Ti₃Nb₃GeSi₂ [P6̄2m] by r²SCAN → 11 component of the elastic stiffness tensor in Voigt notation 293 GPa, 12 component of the elastic stiffness tensor in Voigt notation 107 GPa, 13 component of the elastic stiffness tensor in Voigt notation 130 GPa, 33 component of the elastic stiffness tensor in Voigt notation 250 GPa, 44 component of the elastic stiffness tensor in Voigt notation 105 GPa
Zr₂Nb₂C₃ [C2/m] by r²SCAN → 11 component of the elastic stiffness tensor in Voigt notation 358 GPa, 12 component of the elastic stiffness tensor in Voigt notation 117 GPa, 13 component of the elastic stiffness tensor in Voigt notation 135 GPa, 22 component of the elastic stiffness tensor in Voigt notation 405 GPa, 23 component of the elastic stiffness tensor in Voigt notation 95.7 GPa, 33 component of the elastic stiffness tensor in Voigt notation 408 GPa
FeIn₂AlO₆ [R3] by r2SCAN+U → 15 component of the elastic stiffness tensor in Voigt notation 5.5 GPa
YFe5P3 [Pnma] by r²SCAN → 44 component of the elastic stiffness tensor in Voigt notation 93.0 GPa, 55 component of the elastic stiffness tensor in Voigt notation 74.9 GPa, 66 component of the elastic stiffness tensor in Voigt notation 92.6 GPa
pyrite-type platinum dibismuthide by r2SCAN+rVV10 → 11 component of the elastic stiffness tensor in Voigt notation 167 GPa, 12 component of the elastic stiffness tensor in Voigt notation 63.4 GPa, 44 component of the elastic stiffness tensor in Voigt notation 26.7 GPa
K₂SbCl₅ [P2₁/c] by r2SCAN+rVV10 → 46 component of the elastic stiffness tensor in Voigt notation -0.7 GPa
CaAg₄As₂ [R3̄m] by r²SCAN → 11 component of the elastic stiffness tensor in Voigt notation 128 GPa, 12 component of the elastic stiffness tensor in Voigt notation 69.8 GPa, 13 component of the elastic stiffness tensor in Voigt notation 39.8 GPa, 33 component of the elastic stiffness tensor in Voigt notation 89.1 GPa, 44 component of the elastic stiffness tensor in Voigt notation 18.3 GPa, 14 component of the elastic stiffness tensor in Voigt notation 15.7 GPa
Sc5TiAu4 [P4/mmm] by r²SCAN → 11 component of the elastic stiffness tensor in Voigt notation 137 GPa, 12 component of the elastic stiffness tensor in Voigt notation 76.5 GPa, 13 component of the elastic stiffness tensor in Voigt notation 93.5 GPa, 33 component of the elastic stiffness tensor in Voigt notation 112 GPa, 44 component of the elastic stiffness tensor in Voigt notation 53.3 GPa, 66 component of the elastic stiffness tensor in Voigt notation 51.1 GPa
CsHoCdTe₃ [Cmcm] by r2SCAN+rVV10 → 11 component of the elastic stiffness tensor in Voigt notation 52.4 GPa, 12 component of the elastic stiffness tensor in Voigt notation 13.5 GPa, 13 component of the elastic stiffness tensor in Voigt notation 10.6 GPa, 22 component of the elastic stiffness tensor in Voigt notation 27.5 GPa, 23 component of the elastic stiffness tensor in Voigt notation 9.7 GPa, 33 component of the elastic stiffness tensor in Voigt notation 66.2 GPa
V₂GeN [P6₃/mmc] by r²SCAN → 11 component of the elastic stiffness tensor in Voigt notation 255 GPa, 12 component of the elastic stiffness tensor in Voigt notation 125 GPa, 13 component of the elastic stiffness tensor in Voigt notation 95.4 GPa, 33 component of the elastic stiffness tensor in Voigt notation 302 GPa, 44 component of the elastic stiffness tensor in Voigt notation 100 GPa
Ti8GaGe2 [C2/m] by r²SCAN → 44 component of the elastic stiffness tensor in Voigt notation 91.5 GPa, 55 component of the elastic stiffness tensor in Voigt notation 42.6 GPa, 66 component of the elastic stiffness tensor in Voigt notation 100 GPa, 15 component of the elastic stiffness tensor in Voigt notation 5.1 GPa, 25 component of the elastic stiffness tensor in Voigt notation 24.6 GPa, 35 component of the elastic stiffness tensor in Voigt notation -16.6 GPa
Tl₉SmTe₆ [I4/m] by r2SCAN+rVV10 → 11 component of the elastic stiffness tensor in Voigt notation 54.0 GPa, 12 component of the elastic stiffness tensor in Voigt notation 21.5 GPa, 13 component of the elastic stiffness tensor in Voigt notation 20.5 GPa, 33 component of the elastic stiffness tensor in Voigt notation 45.4 GPa, 44 component of the elastic stiffness tensor in Voigt notation 17.0 GPa, 66 component of the elastic stiffness tensor in Voigt notation 16.1 GPa
CaLaRh₂As₂ [Imm2] by r²SCAN → 44 component of the elastic stiffness tensor in Voigt notation 35.8 GPa, 55 component of the elastic stiffness tensor in Voigt notation 24.6 GPa, 66 component of the elastic stiffness tensor in Voigt notation 32.2 GPa
Pd₃Te₄ [C2/m] by r²SCAN → 44 component of the elastic stiffness tensor in Voigt notation 27.1 GPa, 55 component of the elastic stiffness tensor in Voigt notation 25.7 GPa, 66 component of the elastic stiffness tensor in Voigt notation 20.2 GPa, 15 component of the elastic stiffness tensor in Voigt notation -12.3 GPa, 25 component of the elastic stiffness tensor in Voigt notation -1.1 GPa, 35 component of the elastic stiffness tensor in Voigt notation -1.9 GPa
YbPt [Pnma] by r²SCAN → 11 component of the elastic stiffness tensor in Voigt notation 116 GPa, 12 component of the elastic stiffness tensor in Voigt notation 80.8 GPa, 13 component of the elastic stiffness tensor in Voigt notation 60.0 GPa, 22 component of the elastic stiffness tensor in Voigt notation 139 GPa, 23 component of the elastic stiffness tensor in Voigt notation 89.3 GPa, 33 component of the elastic stiffness tensor in Voigt notation 150 GPa
CaPd₄Ga₆ [P6̄m2] by r²SCAN → 11 component of the elastic stiffness tensor in Voigt notation 143 GPa, 12 component of the elastic stiffness tensor in Voigt notation 94.4 GPa, 13 component of the elastic stiffness tensor in Voigt notation 94.0 GPa, 33 component of the elastic stiffness tensor in Voigt notation 150 GPa, 44 component of the elastic stiffness tensor in Voigt notation 31.8 GPa
La₂YScBi₄ [P2/m] by r2SCAN+rVV10 → 11 component of the elastic stiffness tensor in Voigt notation 98.0 GPa, 12 component of the elastic stiffness tensor in Voigt notation 30.2 GPa, 13 component of the elastic stiffness tensor in Voigt notation 43.2 GPa, 22 component of the elastic stiffness tensor in Voigt notation 99.0 GPa, 23 component of the elastic stiffness tensor in Voigt notation 43.4 GPa, 33 component of the elastic stiffness tensor in Voigt notation 85.4 GPa
CuFeAu₂O₆ [C2/c] by r2SCAN+U → 46 component of the elastic stiffness tensor in Voigt notation 0.8 GPa
Ba₆Pt₂As [C2/m] by r2SCAN+rVV10 → 11 component of the elastic stiffness tensor in Voigt notation 18.6 GPa, 12 component of the elastic stiffness tensor in Voigt notation 10.5 GPa, 13 component of the elastic stiffness tensor in Voigt notation 12.3 GPa, 22 component of the elastic stiffness tensor in Voigt notation 34.3 GPa, 23 component of the elastic stiffness tensor in Voigt notation 8.1 GPa, 33 component of the elastic stiffness tensor in Voigt notation 19.8 GPa
Sc3TiO6 [P-1] by r2SCAN+U → 45 component of the elastic stiffness tensor in Voigt notation -4.9 GPa, 46 component of the elastic stiffness tensor in Voigt notation -8.8 GPa, 56 component of the elastic stiffness tensor in Voigt notation -8.8 GPa
Ba4Ge3S9Cl2 [P63] by r2SCAN+rVV10 → 11 component of the elastic stiffness tensor in Voigt notation 46.9 GPa, 12 component of the elastic stiffness tensor in Voigt notation 19.6 GPa, 13 component of the elastic stiffness tensor in Voigt notation 17.5 GPa, 33 component of the elastic stiffness tensor in Voigt notation 57.7 GPa, 44 component of the elastic stiffness tensor in Voigt notation 10.6 GPa
(VO)₃(AsO₄)₂·2H₂O [P1̄] by r2SCAN+U → 45 component of the elastic stiffness tensor in Voigt notation 8.6 GPa, 46 component of the elastic stiffness tensor in Voigt notation -1.8 GPa, 56 component of the elastic stiffness tensor in Voigt notation 6.6 GPa
ordered Hf₀.₅Ti₀.₅ [Cmcm] by r²SCAN → 44 component of the elastic stiffness tensor in Voigt notation 56.0 GPa, 55 component of the elastic stiffness tensor in Voigt notation 69.4 GPa, 66 component of the elastic stiffness tensor in Voigt notation 49.8 GPa
Cu4MnSi2S7 [C2] by r²SCAN → 44 component of the elastic stiffness tensor in Voigt notation 45.7 GPa, 55 component of the elastic stiffness tensor in Voigt notation 29.4 GPa, 66 component of the elastic stiffness tensor in Voigt notation 48.1 GPa, 15 component of the elastic stiffness tensor in Voigt notation -13.0 GPa, 25 component of the elastic stiffness tensor in Voigt notation -3.3 GPa, 35 component of the elastic stiffness tensor in Voigt notation 9.6 GPa